Within DD-r²SCAN, the germanium–vacancy complex (GeAl–VAl) in alpha-alumina (lowest-energy configuration for each charge state) (remark: the supercell may bias an open shell's anisotropy; not checked against measurements) is found to have a ∂E^f/∂ε_biax, (001) plane, tensile ε > 0, q = -1, EF = VBM of -125 meV/%, a minimum ∂E_form/∂ε over orientations, uniaxial tension along [100] with lateral relaxation, charge state -1, Fermi level at Ev of -56 meV/% and a formation energy change per unit tensile strain under [100] uniaxial stress, highest value over orientations, q = -1, EF at the valence band maximum of -34 meV/%.